First-principles data

crystal & space group & theory & wavelength (dip in reflectance) [nm] & reflectance (dip in reflectance) [%] \\
\hline
ZnAuTa4C2 & P-6m2 & r²SCAN & 420 & 43 \\
ScCsCl3 & P63/mmc & r²SCAN+rVV10 & 530 & 6 \\
Au6Sr2Si3 & P-62m & r²SCAN & 390 & 36 \\
AlIr4Ti3 & Pmma & r²SCAN & 670 & 51 \\
AlRhRuMn & F-43m & r²SCAN & 440 & 48 \\
Ir6ZrSc5 & Immm & r²SCAN & 420 & 32 \\
GaZn6Au & P-1 & r²SCAN & 640 & 66 \\
YNiAl & P-62m & r²SCAN & 740 & 48 \\
SnVNbTi & F-43m & r²SCAN & 620 & 49 \\
Sn4In3AuBa2 & P-4m2 & r²SCAN & 520 & 56 \\
Al2AgBa2 & C2/c & r²SCAN & 410 & 47 \\
Y3Pt12Sb & P4/mmm & r²SCAN & 740 & 50 \\